DFT results

WC run on ScHfTi2N4 (space group P2/m) finished: density of states within about 0.2 eV of the Fermi level = 0.363 states/eV per atom